Simulation summary

* O<sub>2</sub> interstitial in amorphous InGaZnO<sub>4</sub> with a low mass density of 5.53 g cm⁻³, at a site beside a void where it rests at charge 0 as a triplet O2 molecule, with O bonded to no metal, and O bonded to no metal: HISS (remark: a learned potential made the glass; not checked against measurements, and a related check on crystals missed; one site in one model; includes a lasting rearrangement of the glass) (0/-2) defect level below the bottom of the conduction band 0.78 eV, (-1/-2) defect level below the bottom of the conduction band 0.50 eV
* wurtzite Al0.67Sc0.33N with Mg on 2.08% of the cation sites and O on 2.08% of the anion sites, stress-free, one quasi-random Al31Sc16MgN47O cell, single domain: hybrid DFT (HSE06) (remark: not checked against measurements) elastic constant C<sub>11</sub> 311 GPa, elastic constant C<sub>12</sub> 149 GPa, elastic constant C<sub>13</sub> 134 GPa, elastic constant C<sub>33</sub> 197 GPa, elastic constant C<sub>44</sub> 105 GPa
* gas-phase electron-impact dissociative ionization CBrI + e⁻ → I⁺ + CBr + 2e⁻: CCSD(T)//ωB97X-D3(BJ) thermochemical onset at 0 K 12.24 eV
* reaction Ru(EtCp)* → Ru* + (EtCp)* on Ru/Si-terminated CsCl-type RuSi(110): harmonic transition-state theory on RPBE//rev-vdW-DF2 log10 k<sub>fwd</sub> (s⁻¹) at 200 °C -14.4, log10 k<sub>fwd</sub> (s⁻¹) at 300 °C -9.6, log10 k<sub>fwd</sub> (s⁻¹) at 400 °C -6.3, log10 of the reverse rate constant in s⁻¹ at 300 °C, per site at unit coverages 9.8
* gas-phase dissociative ionization e⁻ + SnH2(PMe3) → SnH2 + PMe3⁺ + 2 e⁻: B2GP-PLYP-D3(BJ)//ωB97X-D3(BJ) (remark: not checked against measurements) thermochemical onset at 0 K 8.95 eV
* O<sub>2</sub>* → 2 O* on Si-terminated IrSi(011) (b < a < c setting): r2SCAN+rVV10//rev-vdW-DF2 (remark: the same calculation in rev-vdW-DF2 missed its lab check; it probably has a faster way to split) activation energy from the adsorbed reactant 0.05 eV, saddle-point energy with respect to the gaseous reactant -2.11 eV
* monoclinic ordered Hf<sub>0.5</sub>Zr<sub>0.5</sub>O<sub>2</sub> in Pc, fluorine incorporated on the oxygen sublattice, polar orthorhombic phase, Hf and Zr in alternate (001) planes, charge 0, spin 1/2, on the O site with 1 Hf and 2 Zr at a mean 2.11 Å, about C1 symmetry, nucleus: Zr with 7 O at 2.07 to 2.22 Å, 3.33 Å from the atom with the most spin: hybrid DFT (HSE06) net spin within the atom's Voronoi cell 0.090 electrons, atomic s spin population ρ<sub>s</sub> (PAW sphere) 0.007 electrons, d-orbital spin population in the atom's PAW sphere 0.064 electrons
* Σ5 (310) twin boundary in B20 CoSi: RPBE (remark: not checked against measurements) separation energy 2.66 J/m^2